Simulation summary

With r2SCAN meta-GGA, we obtain for Mo2Zn2Al7 (C2/m) an absorption cross section per unit volume of a small sphere in water from 400 to 700 nm of 7.8 μm²/μm³ and an absorption cross section per unit volume of a small sphere in water from 700 to 1350 nm of 4.4 μm²/μm³. Calculations on Mn2Pd8Sb (C2/m) with r2SCAN meta-GGA yield a Fermi-level DOS including spin-orbit effects of 0.35 per eV per atom. With HSE06 hybrid DFT, we obtain for RaIrF6 (R-3) a calculated band gap of 2.16 eV. With r2SCAN+rVV10, we obtain for C12H17NO3S (P-1) an EFG V_zz (N) of -7.91 ×10²¹ V/m², an asymmetry parameter η of the N EFG tensor of 0.03, an abs(C_Q) for N of 3.91 MHz, a highest nuclear quadrupole resonance frequency of nitrogen of 2.96 MHz, an EFG V_zz (S) of -1.09 ×10²¹ V/m² and an asymmetry parameter η of the S EFG tensor of 0.45.